First-principles data

Calculations on Cs6AuCuO2 in P-6m2, No. 187 (+0.5% biaxial strain in the (0001) plane) with GGA-PBEsol yield an a-axis length of 7.771 angstrom, a theoretical density of 4.978 g cm⁻³, a nearest-neighbor distance averaged over all atoms of 2.986 angstrom, a minimum distance from Cs to its nearest neighbors of 2.760 angstrom and a longest Cs bond length in the first coordination shell of 2.761 angstrom.